First-principles data

LC-ωPBE gives CaCd3F4Cl4 [Pm] a computed Eg of 10.3 eV. r2SCAN+D3(BJ)-ATM predicts that InLi₂Na₃O₄ [C2] has a computed Eg of 1.5 eV. HSE06 predicts that InPt₂Mg [I4/mmm] (+3% (001) biaxial strain, out-of-plane dimension fixed) has a computed Eg of 0.0 eV. GGA-PBEsol predicts that InAgLaMg [F-43m] has a computed Eg of 0.0 eV. MVS gives Zn₄CdSe₃Te₂ [Imm2] a computed Eg of 2.2 eV. GGA-PBEsol predicts that HgGeSb₂ [R-3m] (in the unit cell of InGeSb₂) has a computed Eg of 0.0 eV. LDA predicts that PbPd₂Mn [Fm-3m] (in the unit cell of MnPd₂Sn) has a computed Eg of 0.0 eV. LDA predicts that AlRuBa₂O₆ [Fm-3m] (+4.5% [110]/[001] shear strain) (remark: not the ground state) has a computed Eg of 0.0 eV. LDA predicts that WAu5 [Cmmm] (on the lattice of WIr5) has a computed Eg of 0.0 eV. HSE06 predicts that IrLi₃O₄ [Cmmm] (remark: not the ground state) has a computed Eg of 1.7 eV. RS-DDH predicts that GaIn₃Se₄ [R3m] has a computed Eg of 1.2 eV. In the lab, BN (hexagonal, P63/mmc) shows a band gap of 6.4 eV (approximate). HLE17 predicts that boron nitride (BN) [Fmm2] has a computed Eg of 4.5 eV. LDA predicts that RuMgO₄ [Pnc2] (biaxial ε∥ = +0.8%, (001) plane) has a computed Eg of 0.0 eV. HSE06 gives ZnHg₃Se₂Te₂ [R3m] a computed Eg of 0.0 eV. GGA-PBEsol predicts that ZnZr2N [R3m] has a computed Eg of 0.0 eV. LAK predicts that MgY2HfO6 [R-3] has a computed Eg of 5.4 eV. r²SCAN gives In3Al2SbTe6 [C2/m] a computed Eg of 0.0 eV. DD-r2SCANH gives C₂F₆S [P2₁/m] (under 1 GPa) a computed Eg of 9.7 eV. r²SCAN gives PtPd₃S₄ [Fmmm] (remark: doubtful: the gap is so narrow that the bands may be crossed or inverted) a computed Eg of 0.0 eV. GGA-PBEsol gives Ga4CO4 [I-4] (+1.5% uniaxial strain along [110]) a computed Eg of 2.0 eV. DD-r2SCANH predicts that PtSn₂S₃Se₃ [Cm] (biaxial ε∥ = -1%, (001) plane) has a computed Eg of 1.7 eV. HSE06 gives Tl₄SiGe₃P₄ [Cm] (in the unit cell of Al₄SiGe₃P₄) a computed Eg of 0.8 eV. r²SCAN gives GaBNP [P3m1] (biaxial ε∥ = -4.5%, (10-10) plane) a computed Eg of 0.6 eV. HSE06 predicts that CdCs₂S₂ [Ibam] (+1.6% (010) biaxial strain, out-of-plane dimension fixed) has a computed Eg of 3.2 eV.